optB86b-vdW gives triclinic KRu$_{11}$O$_{44}$(IO$_3$) (space group #1) a net moment of 0.0 μB/atom.